{"compound": "N substituting for O near the interface of Al2O3 on Al0.25Ga0.75N(0001)", "system": "4.7 Å from the Ga-face Al0.25Ga0.75N (0001) interface (interface 1) into the amorphous Al2O3, bonded to 3 Al", "method": "HSE", "remark": "one site in one model; this method missed its lab check; includes rebonding", "defect level above the Al0.25Ga0.75N VBM for a change of charge from 0 to -1 with atoms frozen in the initial-state geometry [eV]": 2.95, "reorganisation energy released in charge state -1 after vertical charge transition from 0 [eV]": 1.62, "mass-weighted structural difference between the equilibrium geometries in charge states 0 and -1 [amu^½ Å]": 3.6}
{"compound": "N_O near the SiO2/Al0.25Ga0.75N polar-face interfaces", "system": "2.2 Å into the a-SiO2 layer from interface 1 with the (0001) metal face of Al0.25Ga0.75N, bonded to 2 Si", "method": "HSE", "remark": "one site in one model; one charge is only metastable; includes a wider rearrangement of the stack; this method missed its lab check; includes rebonding", "defect level above the Al0.25Ga0.75N VBM for a change of charge from -2 to -1 with atoms frozen in the initial-state geometry [eV]": 3.48, "reorganisation energy released in charge state -1 after vertical charge transition from -2 [eV]": 1.56, "mass-weighted structural difference between the equilibrium geometries in charge states -1 and -2 [amu^½ Å]": 16.6}